First-principles data

crystal & symmetry & system & functional & surface energy γ [J/m^2] \\
\hline
BiPO₄ (bismuth phosphate) & Cmcm, #63 & (100)-oriented surface, 7.0 Å film & PBEsol & 0.4 \\